Crystal & Space group & Case & Functional & Result \\
\hline
tetragonal Nb-Mo-Pd compound Nb$_6$MoPd & I4/mmm, no. 139 & - & vdW-DF-cx & density of states N(E) averaged over approximately E$_F$ ± 0.2 eV 0.802 states/eV per atom \\
trigonal Ta$_2$HfS$_2$Se$_4$ & P3m1, no. 156 & at 2 GPa & r2SCAN+D3(BJ) & density of states N(E) averaged over approximately E$_F$ ± 0.2 eV 0.542 states/eV per atom \\
tetragonal GdAsO$_4$ & I4$_1$/a, no. 88 & - & MACE-MPA-0+D3(BJ) (machine-learned potential) & formation energy per atom -2.6 eV per atom \\
monoclinic C$_6$Cl$_4$BrNO & P2$_1$, no. 4 & - & rVV10 & volume 17 Å^3/atom \\